Calculated properties

compound	symmetry	case	functional	E_vac − EF [eV]
(110) tetragonal Ba₄Mg₅La surface	P4/mmm	11.8 Å thick film	HSE06	2.5